DFT results

A substitutional carbon impurity at the oxygen site in wurtzite ZnO was studied in r2SCAN (remark: the spin is unsure; a lower state may be missing), where its unpaired electrons (charge +5) equals 1.